DFT results

At the DFT-r2SCAN level, an O vacancy with added H and F near the interface of amorphous Al2O3 on amorphous SiO2 (1.2 Å into the amorphous Al2O3 from interface 1) (remark: one site in one model; includes a wider rearrangement of the stack; not checked against measurements) shows a binding energy (positive if bound) relative to a free H atom and a free F atom (charge 0 before and after) of 10.53 eV and a binding energy (positive if bound) relative to a free H atom and a free F atom (Fermi level at the CBM of amorphous Al2O3) of 10.53 eV.
At the DFT-HSE06 level, an N vacancy with added H and F near the interface of Al2O3 on GaN(0001) (Al₂O₃/GaN interface 1, gallium-polar (0001) orientation of the GaN, 1.5 Å into the GaN) (remark: one site in one model; includes a wider rearrangement of the stack; an unsure charge correction; not checked against measurements) shows a binding energy (positive if bound) relative to a free H atom and a free F atom (charge -3 before and after) of 7.54 eV.
At the HISS level, an O vacancy decorated with H and F near the interface of amorphous SiO₂ on amorphous InGaZnO₄ (in the amorphous SiO₂, 5.6 Å away from interface 1) (remark: one site in one model; a lower state of another sort isn't counted; not checked against measurements) shows a binding energy (positive if bound) relative to a free H atom and a free F atom (charge +2 before and after) of 8.04 eV, a binding energy (positive if bound) relative to a free H atom and a free F atom (Fermi level at the VBM of amorphous InGaZnO4) of 8.04 eV, a binding energy (positive if bound) relative to a free H atom and a free F atom (Fermi level at mid-gap of amorphous InGaZnO4) of 8.04 eV and a binding energy (positive if bound) relative to a free H atom and a free F atom (Fermi level at the CBM of amorphous InGaZnO4) of 8.04 eV.